Calculated properties

Q: What does ωB97X-D3(BJ) give for gaseous SeCl(NHtBu) (name: (tert-butylamido)chloroselenium)?
A: The r(Se-Cl) is 2.211 angstrom, the r(Se-N) is 1.768 angstrom and the θ(Cl–Se–N) is 106 degrees.